Simulation summary

At the SCAN level, TiHfZrGeO₈ (space group No. 6) (remark: doubtful: it includes the strain energy of another functional's geometry) shows a mixing enthalpy with respect to Pm ZrTi₂GeO₈ and Pm ZrHf₂GeO₈ of 7.774 meV per atom.